First-principles data

| crystal | theory | calculated bandgap energy [eV] |
|---|---|---|
| alpha-stannous pyrophosphate | PBE0@PBE | 5.0 |